DFT results

## ordered In₀.₅AlGa₀.₅O₃ (space group R3)
RPBE+D3 results
remark: doubtful: it includes the strain energy of another functional's geometry
excess enthalpy over a mechanical mixture of R3 InAl₃O₆ and R3 InGa₃O₆: 13.31 meV per atom

## ordered In₀.₅Al₀.₅GaO₃ (space group R3)
PBE+D3(BJ) results
remark: doubtful: it includes the strain energy of another functional's geometry
excess enthalpy over a mechanical mixture of R3 InAl₃O₆ and R3 InGa₃O₆: 2.237 meV per atom